## rhombohedral HgSrO₂ in R-3m
r2SCAN+D3(BJ) results
hole conductivity effective mass (directional harmonic mean): 1.261 m0

## triclinic ordered Mg₀.₆Cd₀.₂Hg₀.₂Se₀.₂Te₀.₈ in P1
r2SCANh results
remark: doubtful: it includes the strain energy of another functional's geometry
enthalpy of mixing ΔH_mix from the I-4 end members Cd₄HgSeTe₄ and Mg₄HgSeTe₄: 0.232 meV atom⁻¹

## B2 VRu in Pm-3m, point defect Pb_V, substituted fraction x = 1/16
r2SCAN meta-GGA results
unit-cell parameter a: 3.009 angstrom
average distance from the dopant site to its 8 nearest neighbors: 2.737 angstrom
ΔV_atom/V_atom: 2.337 %

## InCl₃ (indium(III) chloride), point defect Ti_In in a sheet, substituted fraction x = 1/8
DFT (PBEsol) results
cell spin magnetic moment: 1 μ_B
maximum atom-resolved spin moment: 0.693 μ_B

## rhombohedral Nb₃VTe₈ in R-3m, 2D sheet, 2-layer
HSE06+D3(BJ) results
remark: not the ground state
theoretical band-gap energy: 0.0 eV

## trigonal Hf₂CoCu₃Al₂ in P3m1, point defect Cd_Cu (next to 3 Al, 3 Co, 1 Cu and 4 Hf), substituted fraction x = 1/12
r2SCAN meta-GGA results
density of states within about 0.4 eV of the Fermi energy: 0.444 states/eV per atom

## Zr3GaN in Cmcm, (110) surface, 9.7 Å film
DFT-LDA results
density of states within about 0.2 eV of the Fermi energy: 0.889 states/eV per atom

## orthorhombic Nb₅Al in Cmmm, (010) facet, d_slab = 13.6 Å
HSEsol results
theoretical band-gap energy: 0.0 eV

## tetragonal Rh₃Cu₄ in I4/mmm, (110) facet, d_slab = 5.7 Å
DFT (PBEsol) results
E_surf: 2.3 J/m2

## LuVO₃ perovskite, (100) facet, d_slab = 5.5 Å
HSE06 hybrid DFT results
average nearest-neighbor distance ⟨d_NN⟩: 1.964 angstrom
extent of the slab's atomic coordinates along the surface normal: 4.557 angstrom
separation of the closest pair of atoms: 1.875 angstrom

## tetragonal Zr₂PdAu₃ in P4mm, neutral point defect Zr_Au (next to 5 Au and 5 Zr), 24-atom cell, chemical potentials of the pure elements
WC results
remark: doubtful: it includes the strain energy of another functional's geometry
formation energy: 1.9 eV

## ZrB₂ (zirconium diboride), (10-11) surface slab, ≈13 Å thick, Zr → Ta substitution at the outermost Zr sites
DFT (PBEsol) results
density of states within about 0.2 eV of the Fermi energy: 0.165 states/eV per atom

## monoclinic CaYAgS₃ in P2₁/m
HSE06 hybrid DFT results
average volume per atom: 22 Å³/atom

## TaRu3Ge2 in P4/mmm, (110) surface, 8.5 Å film
rev-vdW-DF2 results
density of states within about 0.2 eV of the Fermi energy: 0.403 states/eV per atom

## rhombohedral Y₃VO₆ in R-3, point defect N_O (site 2 of 2), substituted fraction x = 1/24
r2SCAN meta-GGA results
unit-cell parameter a: 9.374 angstrom
c: 10.70 angstrom
average distance from the dopant site to its 4 nearest neighbors: 2.229 angstrom
ΔV_atom/V_atom: 0.112 %

## tetragonal Pt₂Cu₃ in P4₂/m, (110) facet, d_slab = 8.2 Å
DFT (PBEsol) results
E_surf: 2.2 J/m2

## monoclinic GaBPSb in Cm, point defect S_Sb (site 3 of 3), substituted fraction x = 1/6
r2SCAN meta-GGA results
unit-cell parameter a: 19.21 angstrom
length of lattice vector b: 3.774 angstrom
c: 6.571 angstrom
average distance from the dopant site to its 3 nearest neighbors: 2.159 angstrom
ΔV_atom/V_atom: -1.567 %

## trigonal Ba₃SrTa₂O₉ in P-3m1, point defect H_O (6-fold site), substituted fraction x = 1/27
r2SCAN+D3(BJ)-ATM results
substitutional energy: 5.7 eV

## La2PtPd5 in Pbam, neutral La vacancy, 32-atom cell
DFT (PBEsol) results
density of states within about 0.4 eV of the Fermi energy: 0.637 states/eV per atom

## 1T-platinum disulfide, point defect Ni_Pt, substituted fraction x = 1/9
RS-DDH results
theoretical largest gap near E_F: 0.708 eV
theoretical gap between the highest occupied and lowest unoccupied levels: 0.708 eV
measured: undoped PtS2 (P-3m1): band gap 0.95 eV (layer-type structure)

## rhombohedral YZr₂Ni₉ in R-3m
DFT (PBEsol) results
C33: 311.5 GPa
C44: 68.50 GPa
ν (Hill average): 0.317
longitudinal sound speed in the polycrystalline material: 5.806 km s⁻¹
isotropic aggregate V_S: 3.003 km s⁻¹
Debye temperature from elastic constants: 423.8 K

## rhombohedral Ag₂Cu₂In in R-3m, (10-11) facet, d_slab = 5.0 Å
DFT (PBEsol) results
E_surf: 0.8 J/m2

## trigonal V₆Ge₂P in P31m
rev-vdW-DF2 results
density of states within about 0.4 eV of the Fermi energy: 0.889 states/eV per atom

## trigonal Pd₃AgCu₃AuIn₄ in P3m1
r2SCAN meta-GGA results
remark: doubtful: the cell and its end members may not have kept one structure
enthalpy of mixing ΔH_mix from the P3m1 end members Pd₃AgCu₄In₄ and Pd₃AgAu₄In₄: -6.678 meV atom⁻¹

## Na2GeSe3 in P21/c, Br substituting for Se (site 2 of 3), 1 in 24
DFT-LDA results
cell spin magnetic moment: 0.998 μ_B
maximum atom-resolved spin moment: 0.138 μ_B

## hexagonal Pd₂AsTe in P-6m2, (11-20) facet, d_slab = 6.0 Å
HSEsol results
remark: doubtful: it includes the strain energy of another functional's geometry
E_surf: 0.6 J/m2

## gamma-titanium aluminide, point defect As_Al, 4.17% As doping
r2SCAN meta-GGA results
density of states within about 0.4 eV of the Fermi energy: 0.773 states/eV per atom

## In4GaP2As3 in C2, (100) surface, 18.7 Å film
MS-PBEl results
remark: doubtful: it includes the strain energy of another functional's geometry
E_surf: 0.8 J/m2

## cubic BaPdP in P2₁3
r2SCAN meta-GGA results
density of states within about 0.4 eV of the Fermi energy: 0.414 states/eV per atom

## trigonal Sc₂Pd₃Al in P-3m1, (10-10) facet, d_slab = 3.9 Å
HSEsol results
remark: doubtful: it includes the strain energy of another functional's geometry
E_surf: 1.6 J/m2

## trigonal Ta₂CN in P-3m1
MGGAC results
density of states within about 0.4 eV of the Fermi energy: 0.424 states/eV per atom

## monoclinic Co₂ZnB in P2₁/m
HSE06 hybrid DFT results
theoretical band-gap energy: 0.0 eV